Simulation summary

Compound & Symmetry & Theory & Result \\
\hline
Ca2Zr2S5 & P-3m1 & r2SCAN meta-GGA & flat-surface absorptance averaged over the solar spectrum 66 %; plasmonic figure of merit −ε′/ε″ at 633 nm 0.00; 633 nm reflectivity 13 % \\
half-Heusler MgNiBi & - & r2SCAN+rVV10 & flat-surface absorptance averaged over the solar spectrum 45 %; plasmonic figure of merit −ε′/ε″ at 250 nm 0.00; median-to-maximum ratio of the plasma frequencies along the three principal axes 1 \\
LiZn2Ga & Fm-3m & r2SCAN meta-GGA & flat-surface absorptance averaged over the solar spectrum 27 %; plasmonic figure of merit −ε′/ε″ at 800 nm 0.00; 800 nm reflectivity 61 %; daylight transmittance at a film thickness of 10 nm 6 %; reflectivity difference ΔR between polarisations at λ = 800 nm 0 points; median-to-maximum ratio of the plasma frequencies along the three principal axes 1 \\
ZrRhCu2 & I4/mmm & r2SCAN meta-GGA & flat-surface absorptance averaged over the solar spectrum 48 %; plasmonic figure of merit −ε′/ε″ at 250 nm 0.42; 250 nm reflectivity 52 %; daylight transmittance at a film thickness of 10 nm 16 %; reflectivity difference ΔR between polarisations at λ = 250 nm 9 points; median-to-maximum ratio of the plasma frequencies along the three principal axes 1 \\